Rh (Fm-3m), Ti-O pair (Ti on Rh's site and interstitial O), 108-site supercell, 4.18 Å apart, sharing 1 host neighbour, O beside 4 Rh / r2SCAN / relaxation volume difference ΔΩ_rel (pair minus sum of isolated defects): -0.3 Å3 / maximum host-atom displacement: 0.28 Å / q_Bader(Ti): 1.53 e / d_min(Ti-Rh): 2.53 Å / off-centre shift of titanium relative to its lattice site: 0.05 Å / q_Bader(O): -0.85 e
Mo (Im3̄m), substitutional Cu-S pair (both on Mo sites), 108-site cell, d = 2.96 Å (sites 2.73 Å apart), no host neighbours in common / r2SCAN / relaxation volume difference ΔΩ_rel (pair minus sum of isolated defects): 0.5 Å3 / maximum host-atom displacement: 0.06 Å / q_Bader(Cu): -0.36 e / d_min(Cu-Mo): 2.74 Å / off-centre shift of copper relative to its lattice site: 0.02 Å / q_Bader(S): -1.03 e
NiSi (Pnma), C-O pair (both atoms off-center substitutionals on Ni sites), MnP structure, supercell of 96 lattice sites, interatomic distance 3.21 Å, site-to-site distance 3.34 Å, 1 shared host neighbour(s), C bonded to 4 Si and 1 Ni, O bonded to 3 Si / r2SCAN / relaxation volume difference ΔΩ_rel (pair minus sum of isolated defects): 0.8 Å3 / maximum host-atom displacement: 0.65 Å / q_Bader(C): -2.54 e / d_min(C-Si): 1.88 Å / off-centre shift of carbon relative to its lattice site: 0.93 Å / q_Bader(O): -1.72 e
Ru (P6₃/mmc), defect pair of aluminum and off-center fluorine, each replacing one ruthenium atom,, cell with 96 lattice sites, actual separation 3.46 Å, nominal site separation 3.79 Å, 2 bridging host atoms, F 3-fold coordinated to Ru / r2SCAN / relaxation volume difference ΔΩ_rel (pair minus sum of isolated defects): -0.2 Å3 / maximum host-atom displacement: 0.07 Å / q_Bader(Al): 1.99 e / d_min(Al-Ru): 2.65 Å / off-centre shift of aluminum relative to its lattice site: 0.01 Å / q_Bader(F): -0.68 e
NiAl (Pm3̄m), Mn_Al–O_Ni pair with O off-center, CsCl-type structure, 108-site supercell, pair separation 2.11 Å, lattice-site separation 2.48 Å, 3 shared host neighbors, O coordinated by 3 Al and 1 Ni / r2SCAN / relaxation volume difference ΔΩ_rel (pair minus sum of isolated defects): 0.4 Å3 / maximum host-atom displacement: 0.29 Å / q_Bader(Mn): 0.71 e / d_min(Mn-Ni): 2.50 Å / off-centre shift of manganese relative to its lattice site: 0.04 Å / q_Bader(O): -1.62 e
Co (Fm3̄m), defect pair of manganese and off-center fluorine, each replacing one cobalt atom,, cell with 108 lattice sites, actual separation 4.25 Å, nominal site separation 3.51 Å, no bridging host atom, F 4-fold coordinated to Co / r2SCAN / relaxation volume difference ΔΩ_rel (pair minus sum of isolated defects): 0.3 Å3 / maximum host-atom displacement: 0.07 Å / q_Bader(Mn): 0.47 e / d_min(Mn-Co): 2.52 Å / off-centre shift of manganese relative to its lattice site: 0.00 Å / q_Bader(F): -0.75 e
RuAl (Pm3̄m), interstitial C paired with interstitial O, CsCl-type, 108 sites, 3.66 Å separation, no host atom shared as a neighbour, C surrounded by 2 Al and 4 Ru, O by 2 Al and 2 Ru / r2SCAN / relaxation volume difference ΔΩ_rel (pair minus sum of isolated defects): 0.2 Å3 / maximum host-atom displacement: 0.44 Å / q_Bader(C): -1.52 e / d_min(C-Al): 1.93 Å / q_Bader(O): -1.42 e / d_min(O-Al): 1.81 Å
Cu (Fm3̄m), Co_Cu-O_i pair, separated by 4.04 Å, 1 host atom adjacent to both, 6 Cu around O, 108-site supercell / r2SCAN / relaxation volume difference ΔΩ_rel (pair minus sum of isolated defects): -0.2 Å3 / maximum host-atom displacement: 0.18 Å / q_Bader(Co): 0.20 e / d_min(Co-Cu): 2.44 Å / off-centre shift of cobalt relative to its lattice site: 0.04 Å / q_Bader(O): -1.14 e